Simulation summary

- tetragonal ZrScS [No. 129]: WC (remark: doubtful: it includes the strain energy of another functional's geometry) heat of formation -1.31 eV per atom
- orthorhombic Bi<sub>3</sub>Eu<sub>2</sub> [No. 71]: PET-OMat-S (machine-learned potential) heat of formation -0.68 eV per atom
- monoclinic ordered Ga<sub>0.75</sub>Al<sub>0.25</sub>Sb [No. 6]: PET-OMat-S (machine-learned potential) heat of formation -0.14 eV per atom
- Sc3Bi2S [Immm]: SOGGA11 heat of formation -1.20 eV per atom
- monoclinic HgSnCd<sub>2</sub>S<sub>2</sub>Te<sub>2</sub> [No. 8]: r2SCAN meta-GGA heat of formation -0.37 eV per atom
- trigonal AlYN<sub>2</sub> [No. 156]: GGA-PBEsol heat of formation -1.33 eV per atom
- rhombohedral SnCd<sub>4</sub>Te<sub>5</sub> [No. 160]: GGA-PBEsol heat of formation -0.28 eV per atom
- Ti3SnC [Pm-3m]: HSE06 hybrid DFT heat of formation -0.65 eV per atom
- orthorhombic Ge<sub>8</sub>SiC [No. 44]: mBEEF (remark: doubtful: it includes the strain energy of another functional's geometry) heat of formation 0.27 eV per atom
- K3Br2ClF6 [C2/m]: HSE06 hybrid DFT heat of formation -1.78 eV per atom
- hexagonal Sc<sub>2</sub>PBi [No. 194]: HSE06 hybrid DFT heat of formation -1.26 eV per atom
- Hf2ZrTiN4 [Pmm2]: GGA-PBEsol heat of formation -1.88 eV per atom
- Hf3ZrC2S2 [P3m1]: r2SCAN meta-GGA heat of formation -1.55 eV per atom
- monoclinic Ga<sub>2</sub>Mg<sub>2</sub>CaN<sub>4</sub> [No. 8]: r²SCAN+SOC heat of formation -0.83 eV per atom
- monoclinic SnSSe [No. 11]: rVV10 heat of formation -0.39 eV per atom
- monoclinic SnHgAg<sub>2</sub>TeSe<sub>3</sub> [No. 8]: GGA-PBEsol heat of formation -0.17 eV per atom
- monoclinic Sn<sub>3</sub>Si<sub>6</sub>C [No. 8]: GGA-PBEsol heat of formation 0.28 eV per atom
- tetragonal TlMgKF<sub>4</sub> [No. 107]: GGA-PBEsol heat of formation -2.80 eV per atom
- monoclinic Si<sub>5</sub>C<sub>3</sub>SnGe [No. 8]: GGA-PBEsol heat of formation 0.14 eV per atom
- tetragonal ordered Ta<sub>0.25</sub>Nb<sub>1.75</sub>Mo [No. 139]: BEEF-vdW heat of formation -0.09 eV per atom
- monoclinic Ga<sub>2</sub>Sr<sub>3</sub>As<sub>4</sub> [No. 12]: HSE06 hybrid DFT heat of formation -0.94 eV per atom
- monoclinic TaGaSrO<sub>5</sub> [No. 15]: DFT-LDA (remark: doubtful: it includes the strain energy of another functional's geometry) heat of formation -3.12 eV per atom
- ZrTiSn [P4/nmm]: SCAN (remark: doubtful: it includes the strain energy of another functional's geometry) heat of formation -0.57 eV per atom
- rhombohedral CdRu<sub>2</sub>Ba [No. 166]: HSE06 hybrid DFT heat of formation 0.32 eV per atom
- cubic NiGe [No. 198]: MACE-MPA-0 (machine-learned potential) heat of formation -0.19 eV per atom
- Cd2ZnSe3 [Cmc21]: PET-OMat-S (machine-learned potential) heat of formation -0.64 eV per atom
- hexagonal PdYAs [No. 186]: MACE-MPA-0 (machine-learned potential) heat of formation -1.19 eV per atom
- monoclinic ordered Si<sub>1.5</sub>Sn<sub>0.25</sub>Ge<sub>0.25</sub>C [No. 8]: r2SCAN meta-GGA heat of formation 0.49 eV per atom
- cubic ordered KCd<sub>0.5</sub>Zn<sub>0.5</sub>F<sub>3</sub> [No. 225]: r2SCAN meta-GGA heat of formation -2.76 eV per atom
- tetragonal Ru<sub>2</sub>WV<sub>3</sub> [No. 123]: r2SCAN meta-GGA heat of formation -0.27 eV per atom
- tetragonal AuCsC<sub>2</sub> [No. 131]: PET-MAD-S 1.6 (machine-learned potential) heat of formation 0.07 eV per atom
- hexagonal CuZrGe [No. 194]: HSE06 hybrid DFT heat of formation -0.63 eV per atom